First-principles data

HSE06+D3(BJ) predicts that AlIn₂N₃ (aluminum indium nitride) in Cmc2₁ has a computed bandgap energy of 2.1 eV.
r²SCAN predicts that a neutral interstitial H atom in MAX-phase AlTi₂N (32-atom host supercell, chemical potentials taken from the elemental phases) (remark: doubtful: it includes the strain energy of another functional's geometry) has a defect formation enthalpy ΔHf of 0.1 eV.